Calculated properties

## KNi$_{2}$AlO$_{6}$ (space group P-31m, #162), Co-for-Ni substitution (Co$_{Ni}$)
the study of a defect (r²SCAN, against HSE06's band edges) results
mid-gap defect formation energy in the most favourable chemical-potential limit: 0.72 eV

## zinc sulfide (space group Pa-3, #205), P-for-S substitution (P$_{S}$)
the study of a defect (r²SCAN+rVV10, against HSE06's band edges) results
mid-gap defect formation energy in the most favourable chemical-potential limit: 1.03 eV

## Rb$_{2}$BeSiO$_{4}$ (space group F-43m, #216), Ba-for-Rb substitution (Ba$_{Rb}$)
the study of a defect (r²SCAN, against HSE06's band edges, with one trapped carrier's self-interaction removed) results
mid-gap defect formation energy in the most favourable chemical-potential limit: 0.45 eV

## SrSnSe$_{2}$ (space group P2$_{1}$/c, #14), Sb-for-Se substitution (Sb$_{Se}$)
the study of a defect (r²SCAN+rVV10, against HSE06's band edges) results
mid-gap defect formation energy in the most favourable chemical-potential limit: 0.92 eV

## chalcopyrite BeCN$_{2}$, interstitial Cu (Cu$_{i}$)
the study of a defect (r²SCAN, against HSE06's band edges) results
mid-gap defect formation energy in the most favourable chemical-potential limit: 9.49 eV
copper interstitial defect formation energy relative to the pure element, with the Fermi level at midgap: 9.49 eV

## Ba2C3 (space group C2/m), N on C's site
the study of a defect (r²SCAN+rVV10, against HSE06's band edges) results
mid-gap defect formation energy in the most favourable chemical-potential limit: -0.20 eV

## InAlN2 (space group P1), Zr on Al's site
the study of a defect (r²SCAN+rVV10, against HSE06's band edges) results
mid-gap defect formation energy in the most favourable chemical-potential limit: -0.80 eV

## germanium disulfide-II, P-for-S substitution (P$_{S}$)
the study of a defect (r²SCAN+rVV10, against HSE06's band edges) results
mid-gap defect formation energy in the most favourable chemical-potential limit: 1.21 eV